First-principles data

Crystal  Space group  Method  Result
tetragonal La4Cu3O4Se4  I-42m  r²SCAN  mean Bader basin volume (La) 19.5 Å³; mean Bader basin volume (Cu) 13.9 Å³; mean Bader basin volume (O) 13.1 Å³; mean Bader basin volume (Se) 28.7 Å³
hexagonal Pb7Cl2F12  P-6  r²SCAN  mean Bader basin volume (Pb) 20.3 Å³; mean Bader basin volume (Cl) 27.8 Å³; mean Bader basin volume (F) 13.7 Å³
TaWO6  Fm-3m  r²SCAN  mean Bader basin volume (Ta) 9.0 Å³; mean Bader basin volume (W) 8.5 Å³; mean Bader basin volume (O) 15.5 Å³
trigonal Hf2MoC3  P-3m1  r²SCAN  mean Bader basin volume (Hf) 10.7 Å³; mean Bader basin volume (Mo) 11.7 Å³; mean Bader basin volume (C) 12.3 Å³
La2PtSi  P21/m  r²SCAN  mean Bader basin volume (La) 23.7 Å³; mean Bader basin volume (Pt) 29.9 Å³; mean Bader basin volume (Si) 27.0 Å³
tetragonal KICl4  I4/mcm  r²SCAN+rVV10  mean Bader basin volume (K) 20.2 Å³; mean Bader basin volume (I) 27.3 Å³; mean Bader basin volume (Cl) 32.0 Å³
YMnFeB2  I-4m2  r²SCAN  mean Bader basin volume (Y) 13.8 Å³; mean Bader basin volume (Mn) 10.8 Å³; mean Bader basin volume (Fe) 11.4 Å³; mean Bader basin volume (B) 12.8 Å³
Sc4Pd2Zn5  P2/m  r²SCAN  mean Bader basin volume (Sc) 11.9 Å³; mean Bader basin volume (Pd) 22.2 Å³; mean Bader basin volume (Zn) 21.1 Å³
Zr2CoBi  P21/m  r²SCAN  mean Bader basin volume (Zr) 16.2 Å³; mean Bader basin volume (Co) 20.5 Å³; mean Bader basin volume (Bi) 31.1 Å³
orthorhombic KSrAsO4  P2_12_12_1  r²SCAN  mean Bader basin volume (K) 18.2 Å³; mean Bader basin volume (Sr) 16.8 Å³; mean Bader basin volume (As) 7.6 Å³; mean Bader basin volume (O) 16.1 Å³
rhombohedral Sc5PTe4  R-3m  r²SCAN  mean Bader basin volume (Sc) 12.2 Å³; mean Bader basin volume (P) 30.0 Å³; mean Bader basin volume (Te) 37.4 Å³
orthorhombic Y3Ru3Zn8  Immm  r²SCAN  mean Bader basin volume (Y) 15.6 Å³; mean Bader basin volume (Ru) 18.8 Å³; mean Bader basin volume (Zn) 17.2 Å³
cubic ZrCoRhGa  F-43m  r²SCAN  mean Bader basin volume (Zr) 12.5 Å³; mean Bader basin volume (Co) 13.9 Å³; mean Bader basin volume (Rh) 19.2 Å³; mean Bader basin volume (Ga) 13.9 Å³
RhGeSe4  C2/m  r²SCAN+rVV10  mean Bader basin volume (Rh) 15.3 Å³; mean Bader basin volume (Ge) 13.6 Å³; mean Bader basin volume (Se) 23.6 Å³
CeZnB5O10  P21/c  r²SCAN+U  mean Bader basin volume (Ce) 16.7 Å³; mean Bader basin volume (Zn) 9.5 Å³; mean Bader basin volume (B) 1.3 Å³; mean Bader basin volume (O) 12.5 Å³
trigonal Ta10Ga6B  P-31m  r²SCAN  mean Bader basin volume (Ta) 15.8 Å³; mean Bader basin volume (Ga) 16.8 Å³; mean Bader basin volume (B) 12.7 Å³